Computed values

intermetallic HfNiCuIn (space group F4̄3m), -1% isotropic strain within the (001) plane
functional: HISS+SOC
volume: 15.4 Å3/atom

Hf₂ZrCN₂ (space group Fmmm)
functional: r2SCAN+SOC
volume: 12.1 Å3/atom

Cu2AlGaS2Se2 (space group C2)
functional: GGA-PBEsol
volume: 19.7 Å3/atom

magnesium thorium bromide (MgThBr₆) (space group P3̄1m)
functional: SevenNet-l3i5+D3(BJ) (machine-learned potential)
volume: 33.8 Å3/atom